Calculated properties

Task: estimate the ωB97M-V//ωB97X-D3(BJ) result for gaseous Pt(CO)2(CNMe) (name: dicarbonyl(methyl isocyanide)platinum) (remark: not checked against measurements).
Answer: vertical ionization energy 8.18 eV, adiabatic ionization energy 7.32 eV, vertical electron affinity 0.26 eV, adiabatic electron affinity 0.62 eV and anion vertical detachment energy 1.20 eV

Task: estimate the B2GP-PLYP-D3(BJ)//ωB97X-D3(BJ) result for gaseous LaCl (name: lanthanum monochloride) (remark: a ground state's spin is unsure; not a one-electron transition, so may not be a spectrum's first strong band).
Answer: vertical ionization energy 5.72 eV

Task: estimate the PBE0-D3(BJ)//ωB97X-D3(BJ) result for gaseous Ge(OMe) (name: methoxogermanium) (remark: not checked against measurements).
Answer: vertical ionization energy 6.94 eV, adiabatic ionization energy 6.53 eV, vertical electron affinity 0.58 eV, adiabatic electron affinity 0.75 eV and anion vertical detachment energy 0.88 eV

Task: estimate the B2GP-PLYP-D3(BJ)//ωB97X-D3(BJ) result for gaseous CH2NH2 (name: aminomethyl radical) (remark: not checked against measurements).
Answer: vertical ionization energy 7.00 eV

Q: What does B2GP-PLYP-D3(BJ)//ωB97X-D3(BJ) give for gaseous AlMe(OiPr) (name: isopropoxo(methyl)aluminium) (remark: not checked against measurements)?
A: The vertical ionization energy is 7.16 eV, the adiabatic ionization energy is 6.20 eV, the vertical electron affinity is 0.74 eV, the adiabatic electron affinity is 1.05 eV and the anion vertical detachment energy is 1.31 eV.

Q: What does r2SCAN-D4//ωB97X-D3(BJ) give for gaseous Zn(NCO)2 (name: bis(isocyanato)zinc) (remark: not checked against measurements)?
A: The vertical ionization energy is 10.07 eV, the adiabatic ionization energy is 10.12 eV, the vertical electron affinity is 0.32 eV, the adiabatic electron affinity is 1.37 eV and the anion vertical detachment energy is 2.75 eV.

Q: What does r2SCAN-D4//ωB97X-D3(BJ) give for gaseous Ni(vtms)(CO)2 (name: dicarbonyl(vinyltrimethylsilane)nickel) (remark: not checked against measurements; the double hybrid and the other functionals disagree)?
A: The vertical ionization energy is 8.18 eV and the adiabatic ionization energy is 7.95 eV.

Q: What does r2SCAN-D4//ωB97X-D3(BJ) give for gaseous Ni(MeCp)F (name: fluoro(methylcyclopentadienyl)nickel) (remark: not checked against measurements)?
A: The vertical ionization energy is 8.22 eV and the adiabatic ionization energy is 7.94 eV.

Q: What does CCSD(T)//ωB97X-D3(BJ) give for gaseous TiF (name: titanium monofluoride)?
A: The vertical ionization energy is 6.96 eV.

Q: What does ωB97M-V//ωB97X-D3(BJ) give for gaseous PtO3 (name: platinum trioxide) (remark: not checked against measurements; the double hybrid and the other functionals disagree; spin-contaminated)?
A: The vertical ionization energy is 11.01 eV.

Task: estimate the r2SCAN-D4//ωB97X-D3(BJ) result for gaseous Li(MeCp) (name: (methylcyclopentadienyl)lithium) (remark: not checked against measurements).
Answer: vertical ionization energy 7.53 eV and adiabatic ionization energy 7.11 eV

Task: estimate the ωB97M-V//ωB97X-D3(BJ) result for gaseous PtOF2 (name: difluorooxoplatinum) (remark: not checked against measurements).
Answer: vertical ionization energy 11.65 eV, adiabatic ionization energy 11.00 eV, vertical electron affinity 3.37 eV, adiabatic electron affinity 3.88 eV and anion vertical detachment energy 4.23 eV

Task: estimate the PBE0-D3(BJ)//ωB97X-D3(BJ) result for gaseous InF3(py) (name: trifluoro(pyridine)indium) (remark: not checked against measurements).
Answer: vertical ionization energy 10.93 eV, adiabatic ionization energy (the cation is in loosely held pieces) 10.23 eV, vertical electron affinity 0.82 eV, adiabatic electron affinity 1.37 eV and anion vertical detachment energy 1.76 eV

Q: What does B2GP-PLYP-D3(BJ)//ωB97X-D3(BJ) give for gaseous Sc(OMe)3 (name: trimethoxoscandium) (remark: not checked against measurements)?
A: The vertical ionization energy is 9.22 eV, the adiabatic ionization energy is 8.98 eV, the adiabatic electron affinity is 0.22 eV and the anion vertical detachment energy is 0.45 eV.

Q: What does PBE0-D3(BJ)//ωB97X-D3(BJ) give for gaseous Ru(acac) (name: (acetylacetonato)ruthenium) (remark: not checked against measurements; a ground state's spin is unsure)?
A: The vertical ionization energy is 6.47 eV, the adiabatic ionization energy is 6.40 eV, the vertical electron affinity is 0.33 eV and the adiabatic electron affinity is 0.69 eV.

Q: What does r2SCAN-D4//ωB97X-D3(BJ) give for gaseous MoCl3(OEt) (name: trichloro(ethoxo)molybdenum) (remark: not checked against measurements)?
A: The vertical ionization energy is 7.99 eV, the adiabatic ionization energy is 7.73 eV, the vertical electron affinity is 1.14 eV, the adiabatic electron affinity is 2.14 eV and the anion vertical detachment energy is 2.90 eV.

Q: What does B2GP-PLYP-D3(BJ)//ωB97X-D3(BJ) give for gaseous GaMe2(OtBu) (name: (tert-butoxo)dimethylgallium) (remark: not checked against measurements)?
A: The vertical ionization energy is 9.46 eV and the adiabatic ionization energy is 8.60 eV.

Task: estimate the CCSD(T)//ωB97X-D3(BJ) result for gaseous ZnEtBr (name: bromo(ethyl)zinc).
Answer: vertical ionization energy 10.03 eV

Task: estimate the CCSD(T)//ωB97X-D3(BJ) result for gaseous CHF2Br (name: bromodifluoromethane).
Answer: vertical ionization energy 11.44 eV and adiabatic ionization energy 11.03 eV

Q: What does r2SCAN-D4//ωB97X-D3(BJ) give for gaseous Ru(C2H4)(CO)4 (name: tetracarbonyl(ethylene)ruthenium) (remark: not checked against measurements)?
A: The vertical ionization energy is 8.44 eV, the adiabatic ionization energy is 7.65 eV, the adiabatic electron affinity is 0.85 eV and the anion vertical detachment energy is 1.92 eV.

Q: What does B2GP-PLYP-D3(BJ)//ωB97X-D3(BJ) give for gaseous AlEtCl (name: chloro(ethyl)aluminium) (remark: not checked against measurements)?
A: The vertical ionization energy is 7.60 eV, the vertical electron affinity is 1.04 eV, the adiabatic electron affinity is 1.46 eV and the anion vertical detachment energy is 1.79 eV.

Task: estimate the CCSD(T)//ωB97X-D3(BJ) result for gaseous SiMe2F2 (name: difluorodimethylsilane) (remark: not checked against measurements).
Answer: vertical ionization energy 11.56 eV and adiabatic ionization energy 10.63 eV

Task: estimate the ωB97M-V//ωB97X-D3(BJ) result for gaseous GaMe2(NH3) (name: amminedimethylgallium) (remark: not checked against measurements).
Answer: vertical ionization energy 5.97 eV, adiabatic ionization energy 4.87 eV, vertical electron affinity 0.04 eV, adiabatic electron affinity (the anion is in loosely held pieces) 0.67 eV and anion vertical detachment energy (the anion is in loosely held pieces) 1.49 eV

Q: What does r2SCAN-D4//ωB97X-D3(BJ) give for gaseous tBuNH2 (name: tert-butylamine) (remark: this method's mean absolute error is over its lab check's limit)?
A: The vertical ionization energy is 9.00 eV.

Q: What does CCSD(T)//ωB97X-D3(BJ) give for gaseous AsH2(SiMe3) (name: (trimethylsilyl)arsine) (remark: not checked against measurements)?
A: The vertical ionization energy is 9.00 eV and the adiabatic ionization energy is 8.21 eV.

Q: What does CCSD(T)//ωB97X-D3(BJ) give for gaseous SiMe2Br2 (name: dibromodimethylsilane) (remark: not checked against measurements)?
A: The vertical ionization energy is 10.43 eV, the adiabatic ionization energy is 9.85 eV, the adiabatic electron affinity is 0.27 eV and the anion vertical detachment energy is 2.22 eV.

Task: estimate the CCSD(T)//ωB97X-D3(BJ) result for gaseous As(SiH3) (name: (silyl)arsenic) (remark: not checked against measurements).
Answer: vertical ionization energy 9.17 eV, adiabatic ionization energy (the cation is rearranged) 8.37 eV, vertical electron affinity 1.44 eV, adiabatic electron affinity 1.56 eV and anion vertical detachment energy 1.68 eV

Q: What does CCSD(T)//ωB97X-D3(BJ) give for gaseous Y(SiH3)Cl2 (name: dichloro(silyl)yttrium) (remark: not checked against measurements)?
A: The vertical ionization energy is 8.99 eV, the adiabatic ionization energy is 8.22 eV, the vertical electron affinity is 1.42 eV, the adiabatic electron affinity is 1.61 eV and the anion vertical detachment energy is 1.74 eV.

Task: estimate the PBE0-D3(BJ)//ωB97X-D3(BJ) result for gaseous GeH2F (name: fluorogermyl radical) (remark: not checked against measurements).
Answer: vertical ionization energy 9.34 eV, adiabatic ionization energy 8.30 eV, vertical electron affinity 1.29 eV, adiabatic electron affinity 1.97 eV and anion vertical detachment energy 2.48 eV

Task: estimate the CCSD(T)//ωB97X-D3(BJ) result for gaseous (CF3)2CHOH (name: hexafluoroisopropanol).
Answer: vertical ionization energy 12.39 eV and adiabatic ionization energy 11.58 eV

Task: estimate the ωB97M-V//ωB97X-D3(BJ) result for gaseous Ge(NMe2) (name: (dimethylamido)germanium) (remark: not checked against measurements).
Answer: vertical ionization energy 6.47 eV, adiabatic ionization energy 6.40 eV and vertical electron affinity 0.06 eV

Q: What does PBE0-D3(BJ)//ωB97X-D3(BJ) give for gaseous WO2(OH)2 (name: dihydroxodioxotungsten) (remark: not checked against measurements)?
A: The vertical ionization energy is 11.07 eV, the adiabatic ionization energy is 10.55 eV, the adiabatic electron affinity is 0.99 eV and the anion vertical detachment energy is 2.44 eV.